First-principles data

Crystal	Symmetry	Functional	Remark	Result
W2IrPt	Pmmm	PBEsol	-	total-energy difference E − E_Pmm2 41.21 meV atom⁻¹; νH 0.263; speed of sound (longitudinal, polycrystalline) 5.333 km/s; speed of sound (shear waves, polycrystal) 3.023 km/s; Debye characteristic temperature from elastic data 406.8 K
tetragonal ordered W0.5Mo0.5Pt	P4/mmm, no. 123	AM05	doubtful: it includes the strain energy of another functional's geometry	total-energy difference E − E_Pmm2 65.01 meV atom⁻¹
PdAu3	I4/mmm	HSE06	doubtful: it includes the strain energy of another functional's geometry	total-energy difference E − E_Pmm2 -40.78 meV atom⁻¹